Relaxed structures from a DFT study of these cases:
- perovskite CaTiO3 with 4 Nd for Ca and 4 Al for Ti in 8 formula units; one quasi-random cell, stress-free
- perovskite NdAlO3; stress-free

They can include metastable forms, forms that only their symmetry keeps from distorting, and reference structures, such as a clean host or a free molecule. Many lattices were held, and may come from another functional. Learned potentials proposed many of the starting structures, and made any amorphous part.

A crystal, started in the perovskite structure (4 Al, 4 Ca, 4 Nd, 24 O and 4 Ti atoms), loosely relaxed in PBEsol with the lattice free:
40
Lattice="7.5813 0.0218 0.0079 0.0218 7.5811 0.0062 0.0079 0.0062 7.5514" pbc="T T T"
Nd 4.018 0.051 0.019
Ca 0.057 0.152 0.016
O 2.212 1.602 0.038
O 5.334 2.123 0.029
O 5.806 5.514 0.044
Ca 0.112 4.047 0.071
Nd 3.943 4.016 0.055
O 1.747 6.06 0.055
O 0.029 2.233 1.588
O 2.184 3.876 1.635
O 5.924 0.059 1.673
O 3.818 5.979 1.747
Ti 1.889 1.913 1.933
Al 1.899 5.77 1.931
Al 5.738 5.771 1.938
Ti 5.744 1.924 1.951
O 0.028 5.497 2.096
O 1.661 0.073 2.246
O 5.481 3.875 2.166
O 3.82 1.744 2.273
O 6.104 1.815 3.828
O 1.681 2.391 3.813
Nd 3.753 3.786 3.828
Nd 7.42 3.899 3.824
O 2.099 5.47 3.802
O 5.581 5.962 3.82
Ca 3.739 7.48 3.809
Ca 7.456 7.456 3.821
O 1.647 0.081 5.36
O 3.825 1.748 5.363
O 5.489 3.851 5.461
O 7.591 5.521 5.555
Ti 1.879 1.948 5.711
Al 5.731 1.947 5.704
Ti 1.887 5.792 5.721
Al 5.732 5.79 5.704
O 3.843 5.971 5.874
O 5.924 0.085 5.971
O 0.028 2.226 6.022
O 2.193 3.872 5.999

A crystal, started in the perovskite structure (4 Al, 4 Ca, 4 Nd, 24 O and 4 Ti atoms), loosely relaxed in PBEsol with the lattice free:
40
Lattice="7.5857 0.0012 0.0218 0.0011 7.5672 0.0124 0.0219 0.0123 7.5646" pbc="T T T"
O 1.738 6.035 0.02
Nd 3.981 3.832 0.11
Ca 0.023 3.872 0.179
O 2.079 3.801 1.542
O 3.796 1.707 1.584
O 3.797 5.885 1.707
O 5.922 7.559 1.689
Ti 1.887 1.845 1.908
Ti 5.729 1.85 1.895
Al 1.894 5.695 1.907
Al 5.729 5.697 1.908
O 5.472 3.814 2.099
O 0.023 5.466 2.089
O 0.01 2.139 2.174
O 1.774 0.004 2.284
Ca 3.82 7.481 3.672
Ca 7.405 7.504 3.694
O 5.398 1.696 3.791
O 2.142 2.293 3.789
O 2.086 5.332 3.787
O 5.518 5.88 3.795
Nd 3.967 3.839 3.93
Nd 0.09 3.859 3.851
O 2.309 0.016 5.417
O 7.593 1.626 5.366
O 5.913 3.793 5.416
O 7.595 5.963 5.474
Ti 1.853 1.875 5.687
Al 5.719 1.882 5.676
Ti 1.871 5.72 5.7
Al 5.726 5.719 5.685
O 5.489 0.022 5.938
O 3.82 2.205 5.945
O 3.834 5.409 5.873
O 1.579 3.796 5.964
Ca 7.429 7.517 7.424
Nd 3.761 7.533 7.509
O 1.66 1.509 7.562
O 5.965 2.166 7.555
O 5.877 5.467 7.575

A crystal, started in the perovskite structure (4 Al, 4 Ca, 4 Nd, 24 O and 4 Ti atoms), relaxed in PBEsol with the lattice free:
40
Lattice="7.5823 -0.0114 0.0075 -0.0115 7.5728 0.0016 0.0075 0.0016 7.5466" pbc="T T T"
O 0.011 2.189 1.53
O 1.698 7.564 1.502
O 5.453 3.808 1.721
O 3.795 5.879 1.69
Ti 1.892 1.837 1.887
Ti 5.746 1.854 1.872
Al 1.888 5.69 1.875
Al 5.729 5.693 1.877
O 5.933 -0.008 2.057
O 0.022 5.456 2.056
O 3.796 1.659 2.237
O 2.121 3.789 2.236
Nd 0.096 3.791 3.738
O 1.449 1.632 3.762
O 5.968 2.162 3.784
Nd 3.977 3.707 3.779
O 5.547 5.493 3.767
O 2.039 6.026 3.756
Ca 4.007 7.418 3.785
Ca 7.551 7.354 3.762
O 3.802 1.684 5.302
O 2.108 3.779 5.289
O 5.929 0.014 5.47
O 0 5.467 5.477
Ti 1.881 5.711 5.635
Ti 1.862 1.877 5.654
Al 5.719 1.873 5.655
Al 5.722 5.714 5.659
O 5.463 3.788 5.829
O 3.824 5.864 5.833
O 0.01 2.158 5.991
O 1.721 0.002 6.05
Nd 3.752 -0.001 7.539
Ca 7.425 0.066 7.501
O 5.375 1.705 7.527
O 2.347 2.133 7.543
Nd 3.845 3.958 7.549
Ca 7.435 3.978 7.536
O 1.822 5.303 7.547
O 5.848 5.856 7.544

A crystal, started in the perovskite structure (4 Al, 4 Ca, 4 Nd, 24 O and 4 Ti atoms), relaxed in r2SCAN+rVV10 with the lattice free:
40
Lattice="7.5875 -0.0029 0.0081 -0.003 7.5763 0.0025 0.0082 0.0025 7.5455" pbc="T T T"
O 1.834 5.323 0.005
O 0.013 2.169 1.531
O 1.723 7.565 1.513
O 5.488 3.82 1.74
O 3.807 5.868 1.719
Ti 1.892 1.838 1.885
Ti 5.752 1.859 1.875
Al 1.894 5.697 1.876
Al 5.742 5.703 1.877
O 0.027 5.479 2.032
O 5.916 7.57 2.035
O 3.803 1.681 2.229
O 2.11 3.799 2.226
Nd 0.077 3.809 3.736
O 1.465 1.631 3.762
O 5.981 2.138 3.787
Nd 3.972 3.745 3.779
O 5.584 5.521 3.767
O 2.03 6.02 3.753
Ca 3.999 7.438 3.786
Ca 7.546 7.385 3.766
O 3.811 1.711 5.312
O 2.094 3.786 5.298
O 5.906 0.02 5.497
O 7.589 5.49 5.506
Ti 1.885 5.718 5.637
Ti 1.863 1.88 5.654
Al 5.727 1.879 5.655
Al 5.733 5.725 5.659
O 5.501 3.797 5.809
O 3.838 5.851 5.805
O 1.74 0.004 6.041
O 0.009 2.136 5.985
Ca 7.444 0.045 7.507
O 5.381 1.736 7.523
O 2.337 2.14 7.542
Nd 3.868 3.949 7.547
Ca 7.461 3.976 7.536
O 5.834 5.848 7.544
Nd 3.778 7.568 7.54

A crystal, started in the perovskite structure (4 Al, 4 Ca, 4 Nd, 24 O and 4 Ti atoms), relaxed in LDA with the lattice free:
40
Lattice="7.5183 -0.0091 0.0079 -0.0092 7.5056 0.0017 0.0079 0.0017 7.4772" pbc="T T T"
O 0.012 2.17 1.504
O 1.683 7.493 1.481
O 5.418 3.778 1.711
O 3.767 5.823 1.689
Ti 1.872 1.82 1.869
Ti 5.698 1.84 1.857
Al 1.873 5.641 1.858
Al 5.685 5.646 1.86
O 0.025 5.409 2.029
O 5.876 7.497 2.035
O 3.765 1.644 2.22
O 2.101 3.755 2.217
O 1.426 1.61 3.728
Nd 3.942 3.685 3.743
Nd 0.091 3.758 3.706
O 5.516 5.454 3.733
O 2.019 5.979 3.719
Ca 7.486 7.285 3.727
Ca 3.98 7.351 3.75
O 5.921 2.135 3.751
O 3.771 1.669 5.25
O 2.088 3.745 5.238
O 5.88 0.016 5.424
O 0.001 5.421 5.434
Ti 1.845 1.859 5.602
Al 5.673 1.859 5.604
Ti 1.866 5.662 5.585
Al 5.678 5.667 5.607
O 5.428 3.758 5.769
O 3.797 5.81 5.767
O 0.008 2.139 5.946
O 1.703 0.001 6.005
Ca 7.36 0.076 7.434
Nd 3.723 -0.001 7.471
O 5.324 1.701 7.456
O 2.331 2.112 7.474
Nd 3.819 3.918 7.479
Ca 7.373 3.951 7.468
O 1.814 5.251 7.479
O 5.794 5.806 7.475
